Relaxed structures from a DFT study of these cases:
- a Ga vacancy with added 2 H near the interface of Al2O3 on GaN(0001)
- a Ga vacancy near the interface of Al2O3 on GaN(0001)

They can include metastable forms and reference structures, such as a clean host or a free molecule. Learned potentials proposed many of the starting structures, and made any amorphous part.

A periodic cell (Al52Ga74H6N75O79, charge +5), relaxed in r2SCAN:
286
Lattice="11.4785 0 0 -0.4415 11.47 0 -0.3313 -0.3754 23.6772" pbc="T T T"
N 7.877 5.499 0.043
N 0.815 10.092 0.048
N 8.76 2.46 0.096
N 2.537 4.017 0.092
N 6.555 0.182 0.238
N 0.352 1.702 0.194
N 10.966 4.795 0.168
N 4.762 6.27 0.17
N 6.982 8.561 0.163
N 3.926 9.368 0.222
N 1.697 7.075 0.275
N 10.062 7.841 0.296
N 9.178 10.905 0.27
Ga 5.177 1.491 0.681
Ga 2.171 2.205 0.71
Ga 7.372 3.74 0.668
Ga 8.315 0.741 0.842
Ga 10.485 3.01 0.78
Ga 4.326 4.478 0.754
Ga 1.243 5.26 0.82
Ga 9.584 6.023 0.821
Ga 6.567 6.759 0.773
Ga 3.497 7.578 0.835
Ga 0.354 8.37 0.849
Ga 5.691 9.842 0.838
Ga 2.562 10.637 0.755
Ga 10.986 11.352 0.79
Ga 8.705 9.101 0.884
N 5.191 1.472 2.674
N 2.117 2.232 2.684
N 10.503 2.997 2.733
N 7.4 3.754 2.675
N 4.315 4.519 2.72
N 6.534 6.815 2.737
N 2.548 10.654 2.723
N 10.961 11.409 2.742
N 8.291 0.724 2.777
N 1.237 5.294 2.761
N 9.615 6.051 2.783
N 3.447 7.591 2.776
N 0.357 8.362 2.799
N 8.732 9.122 2.827
N 5.655 9.887 2.777
Ga 3.437 0.97 3.338
Ga 5.644 3.245 3.328
Ga 7.834 5.524 3.346
Ga 6.514 0.217 3.363
Ga 0.359 1.731 3.355
Ga 8.726 2.514 3.365
Ga 2.557 4.006 3.356
Ga 10.951 4.774 3.369
Ga 4.77 6.3 3.358
Ga 1.685 7.072 3.39
Ga 10.064 7.839 3.397
Ga 6.953 8.597 3.391
Ga 3.875 9.39 3.37
Ga 0.802 10.156 3.391
Ga 9.185 10.929 3.376
N 6.512 0.227 5.332
N 3.416 0.987 5.314
N 0.342 1.743 5.334
N 8.729 2.519 5.342
N 5.632 3.272 5.303
N 2.536 4.035 5.328
N 10.947 4.786 5.337
N 7.83 5.558 5.317
N 4.764 6.336 5.329
N 3.857 9.408 5.342
N 9.177 10.949 5.344
N 1.673 7.086 5.359
N 10.062 7.862 5.424
N 6.946 8.634 5.354
N 0.782 10.174 5.359
Ga 5.177 1.497 5.93
Ga 7.387 3.781 5.939
Ga 4.306 4.548 5.918
Ga 9.595 6.021 5.897
Ga 6.528 6.844 5.948
Ga 3.445 7.615 5.941
Ga 0.395 8.392 5.932
Ga 8.698 9.184 5.904
Ga 11.376 -0.025 5.974
Ga 8.273 0.736 5.956
Ga 2.101 2.258 5.962
Ga 10.498 3.01 5.962
Ga 1.221 5.303 5.971
Ga 5.619 9.922 5.954
Ga 2.545 10.69 5.965
N 8.271 0.723 7.944
N 5.15 1.51 7.892
N 2.08 2.28 7.946
N 7.387 3.806 7.914
N 4.29 4.582 7.88
N 9.594 6.061 7.906
N 6.551 6.887 7.928
N 3.427 7.638 7.911
N 8.727 9.189 7.923
N 5.612 9.939 7.936
N -0.113 -0.018 7.97
N 10.491 3.035 7.952
N 1.191 5.333 7.969
N 0.369 8.41 7.989
N 2.51 10.698 7.955
Ga 10.045 7.87 8.077
Ga 6.474 0.271 8.539
Ga 8.709 2.519 8.507
Ga 5.598 3.292 8.473
Ga 2.547 4.063 8.543
Ga 7.833 5.582 8.541
Ga 4.768 6.36 8.474
Ga 1.693 7.103 8.548
Ga 6.96 8.69 8.518
Ga 3.839 9.424 8.527
Ga 3.403 1.014 8.563
Ga 0.329 1.762 8.582
Ga 10.903 4.818 8.574
Ga 0.765 10.212 8.584
Ga 9.172 10.954 8.588
N 5.559 3.304 10.414
N 4.814 6.386 10.411
N 6.418 0.33 10.514
N 3.351 1.023 10.543
N 8.693 2.535 10.468
N 2.558 4.095 10.527
N 7.806 5.577 10.543
N 1.807 7.042 10.549
N 10.227 7.799 10.458
N 6.963 8.771 10.498
N 3.78 9.454 10.508
N 0.316 1.765 10.585
N 10.863 4.823 10.607
O 0.773 10.391 10.616
N 9.215 10.983 10.598
H 1.219 7.788 10.905
Ga 7.288 3.737 11.021
Ga 10.432 2.965 11.123
Ga 4.349 4.632 11.055
Ga 1.209 5.304 11.145
Ga 6.52 6.927 11.069
Ga 3.562 7.643 11.109
Ga 5.538 10.022 11.066
Ga 8.184 0.81 11.152
Ga 5.071 1.605 11.182
Ga 2.087 2.333 11.166
N 10.896 8.233 11.218
Ga 2.541 10.743 11.2
Ga -0.134 0.066 11.358
Ga 8.422 9.516 11.427
Ga 9.402 5.598 11.525
H 8.226 0.543 12.674
O 7.23 3.348 12.84
O 6.646 7.41 12.825
O 4.777 4.784 12.898
O 3.937 7.565 12.91
O 5.397 10.029 12.922
O 4.632 1.979 12.975
O 1.727 2.526 12.987
O 0.984 5.129 12.958
O 9.183 8.879 12.973
O 10.274 2.981 13.056
O 9.015 6.054 13.245
O 2.534 10.829 13.165
O -0.04 0.029 13.441
Al 8.153 7.606 13.732
H 1.186 8.316 13.652
Al 5.539 3.313 13.76
Al 0.378 3.616 13.784
O 0.366 7.82 13.79
Al 8.59 2.851 13.892
Al 4.109 6.082 13.895
Al 5.368 8.363 13.859
Al 4.198 10.807 13.982
Al 1.147 11.213 14.259
Al 2.812 2.506 14.407
Al 0.868 6.184 14.422
Al 10.5 8.961 14.51
O 8.559 1.22 14.68
O 2.604 6.113 14.778
Al 10.149 0.411 14.874
O 11.021 5.013 14.861
O 7.015 8.548 14.876
O 4.12 3.581 15.024
O 5.171 6.837 15.038
O 4.309 9.392 15.028
O 5.197 0.57 15.116
Al 9.262 5.611 15.07
O 6.619 2.877 15.18
O 8.883 3.893 15.219
O 9.587 7.529 15.188
O 2.282 0.978 15.323
O 1.362 3.269 15.294
O 0.597 9.859 15.285
O 9.392 10.194 15.26
Al 6.909 1.092 15.547
O 7.526 5.838 15.768
Al 7.915 9.582 16.01
O 10.855 1.346 16.207
Al 6.512 7.244 16.194
Al 7.424 4.059 16.364
O 0.796 6.379 16.422
O 6.976 10.957 16.402
Al 2.532 6.496 16.509
Al 1.052 1.997 16.598
Al -0.153 4.939 16.65
Al 4.089 9.147 16.738
Al 4.627 0.876 16.801
Al 4.333 3.944 16.762
O 2.542 8.247 16.771
Al 0.999 9.213 16.936
O 9.761 5.742 17.039
O 7.947 8.222 17.139
Al 9.58 7.526 17.222
O 6.258 1.452 17.261
O 3.794 2.348 17.343
O 5.93 4.418 17.41
O 3.236 5.197 17.435
O 5.301 7.978 17.363
O 10.817 8.816 17.395
O 0.029 3.41 17.464
O 4.012 10.743 17.527
Al 9.903 2.284 17.664
O 8.628 3.569 17.715
Al 7.271 0.276 18.006
O 8.854 0.916 18.213
O 1.587 1.376 18.193
O 1.604 9.86 18.485
Al 9.084 5.03 18.703
O 9.763 7.299 19.048
Al 3.32 2.316 19.106
Al 5.092 7.647 19.11
Al 10.31 9.242 19.156
O 6.002 10.81 19.248
Al 1.579 -0.047 19.267
O 2.126 3.681 19.343
Al 5.894 4.607 19.265
O 1.668 6.644 19.327
O 8.715 10.073 19.323
O -0.576 10.961 19.278
O 10.601 2.115 19.357
Al 0.322 3.407 19.437
O 10.781 4.937 19.36
Al 2.927 5.314 19.397
O 4.654 5.983 19.423
O 3.777 8.808 19.398
Al 4.178 10.639 19.459
Al 9.912 0.446 19.59
O 3.471 0.574 19.634
O 4.812 3.248 19.7
O 7.581 5.108 19.664
Al 1.98 8.438 19.672
Al -0.183 6.652 19.839
O 6.533 8.068 19.936
Al 7.163 9.651 19.882
O 0.182 8.49 20.11
O 1.621 -0.305 21.148
O 9.3 0.62 21.303
O 6.763 2.101 21.303
O 0.521 3.584 21.321
O 3.03 5.148 21.301
O 4.031 10.598 21.361
O 3.379 2.283 21.517
O 5.827 4.778 21.496
O 10.791 6.28 21.55
O 2.091 8.62 21.486
Al 5.265 2.929 21.582
O 9.003 3.85 21.567
O 7.275 9.739 21.64
Al 3.194 0.444 21.711
Al 7.632 5.116 21.675
O 8.04 6.898 21.717
O 4.854 7.635 21.734
O 10.05 9.254 21.721
Al 0.51 9.567 21.785
Al 8.371 2.125 21.886
Al 2.23 3.646 21.892
Al 6.658 8.056 21.909
Al 10.625 4.503 21.987
Al 4.485 5.893 21.988
Al 9.645 7.516 22.143
Al 3.699 8.986 22.061
Al 8.792 10.485 22.124
H 0.006 1.314 22.849
H 6.254 -0.23 22.894
H 1.369 6.732 22.932
N 5.272 2.87 23.635
N 3.111 0.521 23.664

A periodic cell (Al52Ga74H6N75O79, charge +5), relaxed in r2SCAN:
286
Lattice="11.4785 0 0 -0.4415 11.47 0 -0.3313 -0.3754 23.6772" pbc="T T T"
N 7.884 5.498 0.045
N 8.763 2.458 0.095
N 2.546 4.009 0.091
N 0.818 10.091 0.056
N 6.559 0.178 0.232
N 0.356 1.696 0.19
N 10.972 4.792 0.152
N 4.772 6.264 0.172
N 6.987 8.557 0.164
N 3.931 9.366 0.221
N 1.702 7.071 0.272
N 10.069 7.839 0.298
N 9.181 10.903 0.273
Ga 5.184 1.488 0.671
Ga 2.176 2.2 0.696
Ga 7.376 3.737 0.658
Ga 4.333 4.473 0.747
Ga 2.568 10.632 0.747
Ga 8.316 0.74 0.833
Ga 10.489 3.01 0.762
Ga 1.248 5.251 0.802
Ga 9.591 6.016 0.805
Ga 6.575 6.754 0.766
Ga 3.506 7.572 0.818
Ga 0.36 8.366 0.844
Ga 5.698 9.839 0.827
Ga 10.988 11.349 0.785
Ga 8.708 9.097 0.873
N 5.198 1.464 2.668
N 2.12 2.224 2.674
N 10.505 2.989 2.721
N 7.403 3.744 2.67
N 4.319 4.509 2.717
N 1.241 5.28 2.748
N 6.537 6.808 2.733
N 2.552 10.646 2.725
N 10.963 11.402 2.745
N 8.291 0.718 2.771
N 9.618 6.039 2.775
N 3.454 7.58 2.762
N 0.361 8.353 2.806
N 8.732 9.114 2.82
N 5.661 9.882 2.771
Ga 3.444 0.969 3.319
Ga 0.363 1.73 3.334
Ga 5.649 3.237 3.319
Ga 2.562 3.996 3.344
Ga 7.834 5.513 3.331
Ga 4.775 6.29 3.346
Ga 3.885 9.376 3.346
Ga 6.516 0.211 3.358
Ga 8.73 2.507 3.355
Ga 10.956 4.763 3.353
Ga 1.697 7.053 3.364
Ga 10.056 7.826 3.372
Ga 6.954 8.587 3.381
Ga 0.806 10.15 3.378
Ga 9.179 10.921 3.356
N 6.512 0.216 5.332
N 3.423 0.986 5.298
N 0.346 1.741 5.317
N 8.732 2.506 5.337
N 5.636 3.259 5.297
N 2.54 4.016 5.321
N 10.95 4.769 5.326
N 7.823 5.542 5.302
N 4.766 6.325 5.319
N 1.687 7.058 5.334
N 6.945 8.621 5.349
N 3.868 9.388 5.321
N 9.167 10.939 5.329
N 10.046 7.844 5.412
N 0.784 10.162 5.38
Ga 11.352 -0.011 5.92
Ga 5.182 1.491 5.929
Ga 7.389 3.767 5.933
Ga 4.311 4.537 5.907
Ga 9.586 5.992 5.87
Ga 6.527 6.829 5.941
Ga 3.451 7.601 5.929
Ga 0.388 8.34 5.851
Ga 8.69 9.18 5.891
Ga 5.623 9.909 5.949
Ga 2.585 10.686 5.905
Ga 8.271 0.729 5.955
Ga 2.104 2.244 5.955
Ga 10.499 2.997 5.958
Ga 1.225 5.281 5.958
N 8.281 0.705 7.945
N 5.148 1.498 7.894
N 2.078 2.253 7.943
N 10.497 3.004 7.949
N 7.391 3.789 7.906
N 4.292 4.571 7.867
N 9.583 6.033 7.874
N 6.546 6.872 7.92
N 3.425 7.63 7.901
N 0.357 8.353 7.924
N 8.727 9.183 7.923
N 5.605 9.924 7.93
N 2.542 10.691 7.922
N 11.357 -0.022 7.954
N 1.191 5.311 7.956
Ga 10.023 7.84 8.009
Ga 0.772 10.165 8.182
Ga 6.479 0.255 8.53
Ga 8.71 2.505 8.511
Ga 5.601 3.286 8.471
Ga 2.556 4.04 8.525
Ga 7.826 5.566 8.542
Ga 4.764 6.347 8.477
Ga 1.697 7.083 8.527
Ga 6.953 8.674 8.514
Ga 3.841 9.405 8.542
Ga 3.404 1.004 8.577
Ga 0.337 1.745 8.609
Ga 10.893 4.797 8.551
Ga 9.176 10.941 8.617
N 5.561 3.31 10.405
N 4.79 6.385 10.412
N 10.09 7.589 10.431
N 6.423 0.309 10.493
N 8.694 2.531 10.47
N 2.565 4.067 10.497
N 7.793 5.567 10.535
N 1.783 7.037 10.514
N 6.947 8.756 10.482
N 3.76 9.453 10.527
N 3.345 1.012 10.557
N 0.323 1.739 10.623
N 10.842 4.808 10.564
N 9.223 10.994 10.629
H 1.147 7.715 10.917
Ga 7.289 3.739 11.027
Ga 1.199 5.277 11.046
Ga 10.434 2.976 11.129
Ga 4.341 4.628 11.07
Ga 6.504 6.914 11.077
Ga 3.53 7.633 11.131
N 10.721 8.24 11.057
Ga 5.54 10.004 11.066
Ga 8.168 0.817 11.163
Ga 5.105 1.603 11.165
Ga 2.096 2.336 11.209
O 0.775 10.352 11.205
Ga 2.651 10.784 11.344
Ga 8.382 9.525 11.425
Ga 9.393 5.593 11.527
Ga 11.255 0.156 11.556
H 0.623 9.576 11.773
H 8.2 0.568 12.686
O 0.991 5.155 12.849
O 6.617 7.386 12.83
O 7.259 3.412 12.851
O 4.707 4.771 12.92
O 3.906 7.542 12.922
O 9.105 8.889 12.945
O 5.4 10.014 12.915
O 4.784 1.926 12.95
O 1.765 2.596 13.023
O 10.296 3.063 13.055
O 9.015 6.058 13.237
O 2.608 10.916 13.261
O -0.037 0.106 13.526
O 0.234 7.944 13.551
Al 8.132 7.601 13.737
Al 5.552 3.314 13.765
Al 0.389 3.727 13.806
Al 8.607 2.901 13.92
Al 4.015 6.071 13.938
Al 5.342 8.335 13.869
Al 4.268 10.838 14.021
Al 0.829 6.421 14.082
Al 1.172 11.188 14.341
Al 2.739 2.544 14.512
Al 10.543 8.923 14.454
O 8.588 1.255 14.682
O 2.453 6.155 14.789
Al 10.151 0.407 14.946
O -0.348 5.214 14.855
O 6.985 8.532 14.881
O 4.117 3.567 15.037
O 4.351 9.407 15.041
Al 9.307 5.666 15.08
O 5.116 6.813 15.057
O 5.238 0.6 15.151
O 6.676 2.914 15.181
O 8.979 3.932 15.239
O 9.547 7.557 15.193
O 9.401 10.174 15.222
O 1.302 3.308 15.336
O 0.596 9.857 15.343
O 2.235 1.012 15.385
Al 6.95 1.121 15.568
O 7.521 5.847 15.725
Al 7.931 9.562 15.993
Al 6.495 7.234 16.194
O 10.829 1.345 16.284
Al 7.468 4.101 16.372
O 7.033 10.971 16.401
Al 2.445 6.499 16.537
Al 1.008 2.014 16.648
Al -0.113 4.999 16.654
Al 4.092 9.146 16.741
Al 4.667 0.888 16.832
Al 4.353 3.964 16.777
O 2.559 8.255 16.775
O 0.761 6.451 16.856
O 9.744 5.749 17.014
Al 0.985 9.161 16.958
O 7.939 8.219 17.148
Al 9.585 7.533 17.223
O 6.296 1.463 17.279
O 3.821 2.358 17.353
O 5.953 4.439 17.41
O 3.255 5.216 17.425
O 5.307 7.983 17.373
O 10.775 8.854 17.428
O 0.01 3.444 17.481
O 4.03 10.747 17.536
Al 9.886 2.33 17.707
O 8.624 3.614 17.745
Al 7.297 0.268 18.014
O 1.597 1.411 18.236
O 8.852 0.945 18.256
O 1.603 9.851 18.5
Al 9.105 5.117 18.716
O 9.75 7.231 19.048
Al 3.318 2.319 19.106
Al 5.097 7.647 19.112
Al 10.318 9.268 19.16
O 6.014 10.805 19.25
Al 1.591 -0.046 19.274
Al 5.913 4.608 19.262
O 8.724 10.08 19.345
O -0.567 10.979 19.301
O 10.61 2.131 19.383
Al 0.335 3.418 19.438
O 2.141 3.696 19.352
O 10.781 4.928 19.411
Al 2.945 5.321 19.408
O 4.672 5.981 19.439
O 1.711 6.648 19.437
O 3.788 8.811 19.425
Al 4.191 10.638 19.462
Al 9.926 0.468 19.607
O 3.483 0.571 19.639
O 4.825 3.25 19.701
O 7.588 5.127 19.682
Al 1.986 8.439 19.691
Al -0.156 6.643 19.832
O 6.536 8.065 19.948
Al 7.17 9.646 19.884
O 0.171 8.486 20.106
O 1.628 -0.297 21.159
O 9.311 0.626 21.32
O 6.765 2.088 21.311
O 0.538 3.574 21.331
O 3.057 5.13 21.318
O 4.047 10.603 21.37
O 3.393 2.278 21.52
O 5.841 4.771 21.509
O 2.086 8.642 21.502
Al 5.271 2.929 21.571
O 9.005 3.849 21.575
O 10.811 6.29 21.56
O 7.278 9.738 21.646
Al 3.206 0.443 21.706
Al 7.642 5.119 21.66
O 8.052 6.902 21.727
O 4.86 7.632 21.747
O 10.06 9.26 21.735
Al 0.51 9.576 21.787
Al 8.375 2.128 21.883
Al 2.243 3.639 21.888
Al 6.664 8.054 21.905
Al 10.635 4.506 21.958
Al 4.502 5.887 21.986
Al 9.66 7.516 22.139
Al 3.705 8.988 22.053
Al 8.795 10.487 22.122
H 0.01 1.306 22.845
H 6.257 -0.233 22.887
H 1.365 6.73 22.928
N 5.278 2.866 23.637
N 3.118 0.517 23.665

A periodic cell (Al52Ga74H6N75O79, charge +5), relaxed in r2SCAN:
286
Lattice="11.4785 0 0 -0.4415 11.47 0 -0.3313 -0.3754 23.6772" pbc="T T T"
N 7.889 5.489 0.049
N 0.827 10.075 0.049
N 8.764 2.457 0.108
N 2.545 4.005 0.087
N 0.361 1.693 0.182
N 10.977 4.787 0.153
N 4.779 6.265 0.162
N 7.009 8.55 0.175
N 6.57 0.182 0.253
N 1.716 7.069 0.262
N 10.077 7.835 0.298
N 3.974 9.379 0.251
N 9.182 10.892 0.262
Ga 5.193 1.492 0.689
Ga 2.181 2.196 0.701
Ga 7.375 3.735 0.677
Ga 4.333 4.476 0.747
Ga 10.494 3.007 0.771
Ga 1.253 5.251 0.806
Ga 9.596 6.007 0.819
Ga 6.578 6.75 0.775
Ga 3.519 7.578 0.817
Ga 0.369 8.348 0.847
Ga 2.598 10.637 0.769
Ga 10.987 11.35 0.771
Ga 8.326 0.741 0.853
Ga 8.721 9.09 0.891
Ga 5.734 9.842 0.866
N 5.197 1.472 2.675
N 2.12 2.229 2.671
N 10.505 2.997 2.722
N 7.4 3.751 2.676
N 4.315 4.516 2.711
N 1.238 5.29 2.746
N 6.535 6.812 2.738
N 2.553 10.652 2.724
N 10.963 11.404 2.727
N 8.297 0.721 2.78
N 9.617 6.046 2.775
N 3.45 7.589 2.757
N 0.361 8.358 2.792
N 8.737 9.118 2.828
N 5.669 9.887 2.795
Ga 3.441 0.975 3.333
Ga 0.362 1.732 3.335
Ga 5.642 3.248 3.328
Ga 2.558 4.004 3.347
Ga 7.835 5.521 3.344
Ga 4.767 6.297 3.349
Ga 6.517 0.221 3.369
Ga 8.73 2.515 3.361
Ga 10.954 4.772 3.364
Ga 1.693 7.065 3.374
Ga 10.065 7.832 3.388
Ga 6.96 8.589 3.398
Ga 3.882 9.381 3.358
Ga 0.804 10.153 3.38
Ga 9.187 10.925 3.37
N 6.504 0.232 5.33
N 3.414 0.996 5.303
N 0.338 1.752 5.309
N 8.724 2.52 5.331
N 5.625 3.276 5.296
N 2.527 4.034 5.313
N 10.936 4.789 5.328
N 7.823 5.557 5.308
N 4.745 6.337 5.311
N 1.666 7.081 5.333
N 3.852 9.402 5.322
N 9.166 10.948 5.339
N 10.047 7.86 5.406
N 6.94 8.632 5.359
N 0.778 10.174 5.356
Ga 11.365 -0.006 5.93
Ga 8.263 0.743 5.948
Ga 5.173 1.506 5.932
Ga 7.38 3.781 5.934
Ga 4.295 4.552 5.912
Ga 9.583 6.022 5.892
Ga 6.505 6.832 5.934
Ga 3.428 7.614 5.94
Ga 0.382 8.372 5.894
Ga 8.692 9.182 5.898
Ga 5.606 9.925 5.941
Ga 2.56 10.696 5.928
Ga 2.094 2.262 5.953
Ga 10.491 3.012 5.953
Ga 1.214 5.304 5.965
N 11.36 0.006 7.936
N 8.258 0.731 7.93
N 5.143 1.519 7.892
N 2.066 2.281 7.933
N 10.477 3.028 7.933
N 7.377 3.807 7.899
N 4.272 4.585 7.865
N 1.171 5.338 7.939
N 9.569 6.074 7.905
N 6.504 6.869 7.895
N 3.388 7.648 7.897
N 0.338 8.404 7.945
N 8.704 9.195 7.939
N 5.579 9.947 7.912
N 2.521 10.714 7.93
Ga 10.023 7.874 8.075
Ga 0.762 10.206 8.337
Ga 6.462 0.268 8.531
Ga 8.696 2.528 8.507
Ga 5.586 3.309 8.474
Ga 2.529 4.073 8.528
Ga 7.796 5.587 8.531
Ga 4.716 6.366 8.484
Ga 6.902 8.666 8.457
Ga 3.818 9.414 8.537
Ga 3.395 1.033 8.564
Ga 0.323 1.779 8.591
Ga 10.887 4.816 8.551
Ga 1.659 7.107 8.6
Ga 9.171 10.982 8.553
N 5.557 3.333 10.408
N 4.719 6.41 10.414
N 6.879 8.714 10.41
N 6.414 0.307 10.504
N 3.348 1.052 10.539
N 8.682 2.537 10.464
N 2.536 4.089 10.494
N 10.831 4.809 10.542
N 7.765 5.594 10.507
N 1.661 7.083 10.522
N 3.749 9.448 10.514
N 0.306 1.782 10.597
N 9.237 11.003 10.559
O 0.788 10.462 10.793
N 10.25 7.678 10.93
Ga 7.292 3.77 11.018
Ga 1.178 5.347 11.037
Ga 8.166 0.817 11.149
Ga 10.417 3.012 11.123
Ga 4.308 4.645 11.057
Ga 6.436 6.897 11.062
Ga 3.375 7.635 11.139
H 0.578 9.539 11.07
Ga 8.409 9.452 11.107
Ga 5.521 9.989 11.057
Ga 5.093 1.629 11.165
Ga 2.081 2.366 11.182
N -0.234 8.145 11.168
Ga 2.649 10.802 11.263
Ga 9.41 5.715 11.417
Ga 11.272 0.176 11.471
H 8.267 0.569 12.665
O 7.254 3.411 12.84
O 6.558 7.34 12.823
O 8.788 8.994 12.836
O 4.685 4.772 12.911
O 0.93 5.178 12.855
O 3.842 7.514 12.928
O 5.379 9.977 12.901
O 4.731 1.968 12.952
O 1.758 2.628 12.998
O 10.299 3.05 13.059
O 9 6.07 13.164
O 2.589 10.913 13.178
O 0.001 0.141 13.446
H 9.023 9.7 13.48
Al 5.556 3.333 13.743
Al 8.076 7.562 13.721
Al 0.382 3.724 13.793
Al 5.291 8.302 13.842
Al 8.617 2.906 13.893
Al 3.976 6.047 13.943
O 0.263 7.976 13.904
Al 4.234 10.798 13.981
Al 0.832 6.396 14.123
Al 1.646 -0.215 14.281
Al 2.773 2.589 14.456
O 8.616 1.251 14.66
O 2.436 6.084 14.842
Al 10.194 0.408 14.852
O -0.379 5.243 14.915
O 6.935 8.507 14.88
O 4.139 3.595 15.043
Al 9.274 5.691 15.024
O 4.295 9.377 15.015
O 5.246 0.557 15.096
O 5.079 6.795 15.059
O 9.385 7.541 15.107
Al 10.774 8.815 15.081
O 9.416 10.135 15.075
O 6.677 2.886 15.154
O 8.975 3.951 15.212
O 2.32 1.06 15.329
O 1.3 3.304 15.316
Al 6.952 1.089 15.513
O 0.742 10.072 15.466
O 7.489 5.815 15.71
Al 7.943 9.512 15.948
O 10.874 1.284 16.225
Al 6.469 7.202 16.165
Al 7.464 4.067 16.33
O 7.065 10.941 16.335
Al 1.052 1.981 16.599
Al 2.438 6.411 16.589
Al -0.183 4.953 16.693
Al 4.096 9.1 16.715
Al 4.643 0.852 16.767
Al 4.385 3.93 16.785
O 2.575 8.181 16.807
O -0.543 8.573 16.881
Al 1.112 9.207 16.983
O 9.679 5.752 17.143
O 0.831 6.221 17.097
O 6.286 1.409 17.224
O 7.97 8.247 17.174
O 3.822 2.326 17.343
O 5.986 4.394 17.419
Al 9.576 7.534 17.357
O 5.331 7.97 17.366
O -0.027 3.376 17.472
O 3.332 5.185 17.477
O 3.978 10.716 17.492
Al 9.932 2.214 17.641
O 8.622 3.463 17.672
Al 7.308 0.229 17.946
O 8.882 0.864 18.198
O 1.563 1.335 18.2
O 1.578 9.798 18.575
Al 9.076 4.843 18.697
Al 3.328 2.303 19.09
O 9.949 7.548 19.11
Al 5.128 7.64 19.104
O 5.978 10.82 19.191
Al 1.562 -0.075 19.3
O 2.126 3.661 19.335
Al 5.914 4.594 19.262
O 10.589 2.097 19.374
Al 0.317 3.396 19.424
O 10.74 4.929 19.414
Al 2.966 5.287 19.408
O 3.822 8.811 19.409
O 8.653 10.129 19.438
Al 4.173 10.641 19.423
O -0.598 10.907 19.409
O 4.698 5.984 19.468
O 1.74 6.645 19.525
Al 9.887 0.445 19.618
O 3.472 0.566 19.628
O 4.811 3.251 19.694
O 7.61 5.066 19.663
Al 10.199 9.258 19.748
Al 2.052 8.417 19.764
Al -0.102 6.639 19.857
O 6.568 8.067 19.937
Al 7.084 9.689 19.915
O 0.281 8.525 20.357
O 1.685 -0.305 21.184
O 9.277 0.629 21.334
O 6.76 2.093 21.309
O 0.535 3.563 21.316
O 3.077 5.096 21.311
O 4.101 10.63 21.356
O 3.41 2.274 21.527
O 5.851 4.758 21.503
Al 5.267 2.929 21.582
O 9.007 3.829 21.574
O 10.798 6.263 21.557
O 2.255 8.625 21.559
O 9.844 9.198 21.612
Al 3.255 0.452 21.712
Al 7.641 5.088 21.686
O 8.04 6.866 21.716
O 7.138 9.781 21.677
O 4.907 7.625 21.755
Al 8.362 2.123 21.903
Al 2.244 3.624 21.89
Al 6.681 8.04 21.916
Al 0.739 9.561 21.857
Al 10.636 4.485 21.965
Al 4.512 5.883 21.975
Al 3.838 9.027 22.098
Al 8.684 10.494 22.127
Al 9.637 7.466 22.156
H 0.012 1.309 22.837
H 6.266 -0.236 22.909
H 1.384 6.72 22.919
N 5.281 2.867 23.64
N 3.132 0.514 23.667
